According to HSE06, the (111) Tl3NbSe4 surface (I-43m) (terminated by 3 Se, with Tl3Nb and 3 Se beneath, from the bulk band edges) has an EA of 3.64 eV.
According to r2SCAN+rVV10 with HSE06 band edges, the V_Sb defect in hexagonal Rb3Sb (P63/mmc) (defect formation energy minimized over growth conditions) (remark: further charges may be stable) has a defect formation energy ΔHD,q (q = +2, EF = EV) of -0.42 eV, a defect formation energy ΔHD,q (q = +1, EF = EV) of -0.21 eV and a defect formation energy ΔHD,q (q = 0, EF = EV) of 0.42 eV.